Crystal	Symmetry	System	Method	Remark	Principal ²⁷Al hyperfine coupling of smallest magnitude [MHz]	Aluminum-27 A-tensor principal value ranked second by magnitude [MHz]	Largest-magnitude principal value of the ²⁷Al hyperfine tensor [MHz]
wurtzite AlN	P63mc	vacancy–scandium complex (VN–ScAl), charge 0, spin 1/2, about Cs symmetry, nucleus: Al with 3 N at 1.88 to 1.90 Å, 2.93 Å from the atom with the most spin	HSE	the isotropic part lacks core polarization	-31.9	-35.5	-41.7